PBEsol run on TiCu2Al [P2/m], neutral copper monovacancy (VCu) (next to 4 Al, 6 Cu and 2 Ti), vs. pure elements, 36 atoms/cell finished: formation enthalpy = 0.67 eV
BLYP run on Ni2Au3CuSn6 [P-3m1], neutral tin monovacancy (VSn) (site 1 of 3), vs. pure elements, 36 atoms/cell (remark: doubtful: it includes the strain energy of another functional's geometry) finished: formation enthalpy = 0.05 eV
HSE06+D3(BJ) run on SnSSe [P3m1], neutral sulfur antisite on the tin site (SSn) (site 3 of 4), vs. pure elements, 36 atoms/cell (remark: doubtful: it includes the strain energy of another functional's geometry) finished: formation enthalpy = 2.82 eV
r2SCAN run on RuNi4 [I4/m], neutral nickel monovacancy (VNi), Ru-rich limit, 30-atom supercell finished: formation enthalpy = 1.74 eV
r²SCAN+rVV10 run on LaY3Ni8 [Cm], neutral nickel monovacancy (VNi) (site 1 of 4), vs. pure elements, 36 atoms/cell finished: formation enthalpy = 1.62 eV
optB88-vdW run on PdAl3 [Pnma], neutral palladium monovacancy (VPd), Pd-rich limit, 32-atom supercell (remark: doubtful: it includes the strain energy of another functional's geometry) finished: formation enthalpy = 2.13 eV
r2SCAN run on Sr2Au3Al4Sb [P-4m2], neutral gold monovacancy (VAu) (4-fold site), vs. pure elements, 30 atoms/cell (remark: doubtful: it includes the strain energy of another functional's geometry) finished: formation enthalpy = 0.82 eV
AM05 run on Ti4Zn [I4/mmm], neutral titanium antisite on the zinc site (TiZn), Ti-rich limit, 25-atom supercell (remark: doubtful: it includes the strain energy of another functional's geometry) finished: formation enthalpy = 0.57 eV
r2SCAN run on Ga7AsSb6 [Imm2], neutral gallium monovacancy (VGa) (site 1 of 4), vs. pure elements, 28 atoms/cell finished: formation enthalpy = 2.52 eV
r2SCAN run on Pt12GaSn3 [P4/mmm], neutral platinum monovacancy (VPt) (site 5 of 5), vs. pure elements, 32 atoms/cell finished: formation enthalpy = 0.55 eV
PBEsol run on CaPtAuAl2 [P4/nmm], neutral nitrogen interstitial (N(i)), vs. pure elements, 30 atoms/cell finished: formation enthalpy = 0.01 eV
PET-OMat-S (machine-learned potential) run on cubic Laves phase TmIr2, neutral thulium monovacancy (VTm), Ir-rich limit, 24-atom supercell finished: formation enthalpy = 1.15 eV
PBEsol run on MgY2Sc [P4mm], neutral magnesium antisite on the scandium site (MgSc), vs. pure elements, 32 atoms/cell finished: formation enthalpy = -0.06 eV
PBEsol run on Ba3RuFe2O9 [P-3m1], neutral O vacancy (next to 1 Fe and 1 Ru), 30-atom cell, from the pure elements (remark: doubtful) finished: formation enthalpy = 2.69 eV
PET-OMat-S (machine-learned potential) run on LaZrNi2Ge2 [P-3m1], neutral nickel antisite on the lanthanum site (NiLa), vs. pure elements, 24 atoms/cell finished: formation enthalpy = 3.64 eV
TM run on InGa5AlSb7 [Cm], neutral antimony monovacancy (VSb) (site 7 of 7), vs. pure elements, 42 atoms/cell (remark: doubtful: it includes the strain energy of another functional's geometry) finished: formation enthalpy = 2.75 eV